{"formula": "TiWAl4", "sg": "Amm2, #38", "case": "-1% uniaxial strain along [001]", "xc": "RPBE", "computed energy gap [eV]": 0.00}
{"formula": "GaAlN2", "sg": "P3m1, #156", "xc": "PBE0@PBE", "computed energy gap [eV]": 4.64}
{"formula": "InLiH2F2", "sg": "R3m, #160", "xc": "HSE06@PBE", "computed energy gap [eV]": 3.22}
{"formula": "B3Sb2As", "sg": "Imm2", "case": "-1.5% biaxial strain in the (001) plane", "xc": "TASK", "computed energy gap [eV]": 0.90}